niningerite (MgS), +1% equibiaxial strain in (001) | DFT (PBE) | average electron effective mass 0.35 m0
Rb6Co2O5 (#136) | PBE+U | unit-cell parameter a 6.928 Å | c-axis length 12.45 Å
SrTiO3 (#99) | DFT (PBE) | computed E_gap 1.91 eV; vs lab value: SrTiO3 (perovskite, Pm-3m): band gap 3.3 eV
NbMo2ReS8 (#156), +3% equibiaxial strain in (0001) | DFT (LDA) | density of states N(E) averaged over approximately E_F ± 0.4 eV 0.391 states/eV per atom
Ga3AlP3As (#8), under biaxial strain of +2.4% in the (001) plane, other dimensions fixed | HSE06@PBE | computed E_gap 1.85 eV
Nb2Te3Se, two-dimensional structure, lattice parameters set to Hf2Te3Se values | DFT (PBE) | computed E_gap 0.00 eV
La2PbZrO6 (#148) | SevenNet-0 (machine-learned potential) | minimum optical phonon frequency ω_min at the Γ point (imaginary modes negative) 72.28 cm^-1
Ba2CaTa3O9 (#123) | DFT (PBEsol) | heat of formation -2.95 eV atom⁻¹
wurtzite CdS | r²SCAN0 | computed minimum direct band gap 3.086 eV; vs lab value: band gap 2.4 eV (295 K)
Sn3S2Se (P-3m1), on the lattice of Pb3S2Se | DFT (PBEsol) | minimum optical phonon frequency ω_min at the Γ point (imaginary modes negative) -69.60 cm^-1
Co3NiSiPb (#156), ε = -1.5% along [0001], all other strain components zero | DFT (PBEsol) | density of states N(E) averaged over approximately E_F ± 0.2 eV 1.215 states/eV per atom | spin polarisation near the Fermi level -40.15 % | highest spin moment of any atom 0.753 μ_B | strain-induced change in total energy 1.307 meV/atom | longitudinal stress in uniaxial tension (+) or compression (−) -1.645 GPa
NiPd (#99) | RPBE (remark: doubtful: it includes the strain energy of another functional's geometry) | total energy with respect to the P4/mmm configuration with 22% unlike-atom pairs -3.345 meV/atom